First-principles data

Task: estimate the DFT-r2SCAN result for hexagonal Ni3Nb2Ge [P63/mmc].
Answer: energy of formation -0.38 eV per atom

Task: estimate the DFT-r2SCAN result for orthorhombic Pd3LiH2 [Cmmm].
Answer: net moment 0.00 μB per atom